Within DFT-PBE, LiZn (#221) is found to have a formation energy from the elements of -0.16 eV atom⁻¹. Within PET-OMAD-S (machine-learned potential), TiMoGe2Si2 (#5) is found to have a formation energy from the elements of -0.47 eV atom⁻¹.